Computed values

At the PET-MAD-S 1.6 (machine-learned potential) level, a neutral Li interstitial in InGaS3 (R32) (30-atom cell, from the pure elements) shows an E$_f$ of -1.75 eV.
According to PBE+SOC, a (0001) slab of hcp Lu (8.2-Å-thick slab) has a DOS within ~0.2 eV of E$_F$ of 2.164 states/eV per atom.
According to GGA-PBEsol, an O-on-C substitution ($\mathrm{O_{C}}$) in ZrHfC$_2$ (R-3m) (1 out of 14) has a lattice constant a of 3.275 angstrom, a unit-cell parameter c of 16.06 angstrom, an average distance from the dopant site to its 6 nearest neighbors of 2.362 angstrom and a per-atom volume change ΔV/V$_0$ of -0.286 %.
According to SCAN, a (010) slab of Cd$_2$CaC$_3$N$_6$ (C2/m) (5.3-Å-thick slab) (remark: doubtful: it includes the strain energy of another functional's geometry) has a surface energy per unit area of 0.58 J m-2.
According to LDA, SnCu$_2$Li (P6$_3$/mmc) has a volume per atom of 14.2 Å³ per atom.
At the r2SCANh level, a neutral O vacancy defect ($\mathrm{Vac_{O}}$) (next to 2 Ta) in Ta$_2$NiBa$_3$O$_9$ (P-3m1) (30-atom supercell) shows a computed widest band gap in the vicinity of the Fermi level of 2.578 eV, a computed gap between the highest occupied and lowest unoccupied levels of 0.567 eV, a M$_{tot}$ per cell of 3.993 Bohr magnetons and a largest atomic spin magnetic moment of 1.705 Bohr magnetons.
According to LDA, a neutral B interstitial ($\mathrm{B_{i}}$) in orthorhombic PtSi (32-atom cell, Si-rich growth conditions) (remark: doubtful: it includes the strain energy of another functional's geometry) has an E$_f$ of 3.85 eV.
According to MACE-MPA-0 (machine-learned potential), a (100) slab of Pb$_3$Sr$_2$ (P4/mbm) (8.4-Å-thick slab) has a surface energy per unit area of 0.46 J m-2.
According to LDA, a Zr-on-Ti substitution ($\mathrm{Zr_{Ti}}$) in O3-TiNaO$_2$ (R-3m) (1 out of 7) (remark: doubtful: it includes the strain energy of another functional's geometry) has a substitution energy E$_{sub}$ of 0.23 eV.
According to r²SCAN, the (11-20) surface of AgCuI2 (P3m1) (10.8 Å film) has a computed smallest valence-to-conduction band gap at the same k-point of 1.738 eV.
According to GGA-PBE, the (110) surface of ZnCdO2 (P4/mmm) (11.5 Å film) has an electron work function of 4.76 eV.
According to GGA-PBE, a nanosheet of MoWO$_6$ (Pmn2$_1$) (2-layer stack) has an ionization energy of 8.55 eV.
At the GLLB-SC level, a (010) slab of GaAl$_2$P$_2$As (Imm2) (11.7-Å-thick slab) shows a computed E$_{gap}$ of 2.02 eV.
At the GGA-PBEsol level, a (110) slab of InScYN$_3$ (I4mm) (7.0-Å-thick slab) shows a computed smallest valence-to-conduction band gap at the same k-point of 0.899 eV.
At the GGA-PBEsol level, AlIn$_2$Sb$_2$As (P3m1) shows a ΔE$_f$ of -0.12 eV per atom.
According to LDA, a (100) film of VO2 (about 9 Å thick, with Se for the outermost O) has an electron work function of 5.39 eV.
At the r²SCAN level, the (100) surface of ZrTiO4 (Pmma) (3.9 Å film) shows a surface energy per unit area of 0.78 J m-2.
At the GGA-PBEsol level, a Zn-on-Li substitution ($\mathrm{Zn_{Li}}$) in LiNa$_2$SbO$_4$ (P-6m2) (at a (0001) biaxial strain of -1% (ordered structure's axes), site fraction 1/4) shows a substitution energy E$_{sub}$ of -0.45 eV.
At the rev-vdW-DF2 level, a neutral N vacancy defect ($\mathrm{Vac_{N}}$) in WN (P3m1) (in-plane strain: +1% biaxial, plane: (0001), cell size: 36 atoms, μ_W at the W-rich limit) (remark: doubtful: it includes the strain energy of another functional's geometry) shows an E$_f$ of -0.66 eV.
At the GGA-PBEsol level, Ni4Mn3Al (Im-3m) shows a volume per atom of 11.8 Å³ per atom.
At the r²SCAN level, the (100) surface of Ti3CN2 (C2/m) (13.5 Å film) shows an electron work function of 3.51 eV.
According to LDA, a (001) slab of Na$_3$SbS$_4$ (I-43m) (17.8-Å-thick slab) has a conduction band minimum below the vacuum level of 4.34 eV.
At the r²SCAN level, Sn substituting for In (site 3 of 3) in InAlN2 (P3m1) (1 in 9) shows a lattice constant a of 3.313 angstrom, a unit-cell parameter c of 16.41 angstrom, an average distance from the dopant site to its 4 nearest neighbors of 2.076 angstrom and a per-atom volume change ΔV/V$_0$ of 0.469 %.
At the GGA-PBEsol level, a (100) slab of TaAsP (C2/m) (11.9-Å-thick slab) shows an avg. NN distance r$_{NN}$ of 2.545 angstrom, a film thickness (nucleus to nucleus) of 10.21 angstrom and a minimum nearest-neighbour distance of 2.434 angstrom.